Computed values

Zr₃Pt₂S₇Se₃ (space group P3m1, no. 156)
functional: LDA
remark: doubtful: it includes the strain energy of another functional's geometry
formation energy: -1.1 eV/atom

SbBN₂ (space group P2₁/m, no. 11)
functional: SOGGA
remark: doubtful: it includes the strain energy of another functional's geometry
formation energy: 0.4 eV/atom

BaLa₂Pt (space group R-3m, no. 166)
functional: GGA-PBEsol
formation energy: -0.5 eV/atom

C₂₈H₁₀F₈Te₄ (space group P2₁/c, no. 14)
functional: LDA
remark: doubtful: it includes the strain energy of another functional's geometry
formation energy: -0.1 eV/atom

V₂Hf₂O₇ (space group C2/m, no. 12)
functional: MS0
remark: doubtful: it includes the strain energy of another functional's geometry
formation energy: -3.1 eV/atom

Cs3K2AuAs2 (space group R-3m)
functional: PET-OMat-S (machine-learned potential)
formation energy: -0.4 eV/atom

K₂PdMg₂Cl₈ (space group C2/m, no. 12)
functional: r²SCAN
formation energy: -1.8 eV/atom

Ta₆PdPt (space group Pm-3, no. 200)
functional: GGA-PBEsol
formation energy: -0.3 eV/atom

Rb₂SnClBr₅ (space group I4mm, no. 107)
functional: PET-OMAD-S (machine-learned potential)
formation energy: -1.4 eV/atom

Mg₃CdSnO₆ (space group R3m, no. 160)
functional: MS-B86bl
remark: doubtful: it includes the strain energy of another functional's geometry
formation energy: -1.7 eV/atom

Hf₂Ta₂Se₇Te (space group Pm, no. 6)
functional: LDA
remark: doubtful: it includes the strain energy of another functional's geometry
formation energy: -1.0 eV/atom

Li₃PtPd₈ (space group R-3m, no. 166)
functional: AM05
remark: doubtful: it includes the strain energy of another functional's geometry
formation energy: -0.1 eV/atom

MoMnOsZn (space group F-43m)
functional: TM
remark: doubtful: it includes the strain energy of another functional's geometry
formation energy: 0.1 eV/atom

WCo6 (space group I4/mmm)
functional: TM
remark: doubtful: it includes the strain energy of another functional's geometry
formation energy: 0.1 eV/atom

Al₂SeS (space group P-6m2, no. 187)
functional: r²SCAN+D3(BJ)
formation energy: -0.9 eV/atom

Ti₄P₅ (space group I4/m, no. 87)
functional: N12
remark: doubtful: it includes the strain energy of another functional's geometry
formation energy: -0.9 eV/atom

Ag₄InBi (space group F-43m, no. 216)
functional: HSE06
formation energy: 0.0 eV/atom

CrPtNi₆ (space group P4/mmm, no. 123)
functional: GGA-PBEsol
formation energy: 0.0 eV/atom

Cr₆FeNi₅ (space group Immm, no. 71)
functional: GGA-PBEsol
formation energy: 0.3 eV/atom

Ru₂NiGa₂ (space group I4mm, no. 107)
functional: LDA
remark: doubtful: it includes the strain energy of another functional's geometry
formation energy: -0.1 eV/atom

Ti₂WCr₃ (space group P4/mmm, no. 123)
functional: GGA-PBEsol
formation energy: 0.0 eV/atom

CoN (space group F-43m)
functional: WC
remark: doubtful: it includes the strain energy of another functional's geometry
formation energy: 0.0 eV/atom

BaSrMg₅Hg₅ (space group Pmmm, no. 47)
functional: AM05
remark: doubtful: it includes the strain energy of another functional's geometry
formation energy: -0.4 eV/atom

LuHfNO₂ (space group Imma, no. 74)
functional: HSE06
remark: doubtful: it includes the strain energy of another functional's geometry
formation energy: -2.9 eV/atom

Nb8CuNi3In12 (space group R-3m)
functional: BEEF-vdW
formation energy: 0.2 eV/atom

PdCN₂ (space group P6₃/mmc, no. 194)
functional: SevenNet-l3i5 (machine-learned potential)
formation energy: 0.4 eV/atom

BAl₃N₂P₂ (space group P3m1, no. 156)
functional: vdW-DF-cx
remark: doubtful: it includes the strain energy of another functional's geometry
formation energy: -0.4 eV/atom

Sn₂NbTe₄ (space group C2/m, no. 12)
functional: GGA-PBEsol
formation energy: -0.2 eV/atom

CsLaSeTe (space group R3m, no. 160)
functional: r²SCAN
formation energy: -1.9 eV/atom

WSn₂S₆ (space group R-3, no. 148)
functional: HSE06
remark: doubtful: it includes the strain energy of another functional's geometry
formation energy: -0.4 eV/atom

CoMn₂TaO₆ (space group P1, no. 1)
functional: HSE06
remark: doubtful: it includes the strain energy of another functional's geometry
formation energy: -2.2 eV/atom

IrRh2CoAl4 (space group R-3m)
functional: LAK
remark: doubtful: it includes the strain energy of another functional's geometry
formation energy: -0.9 eV/atom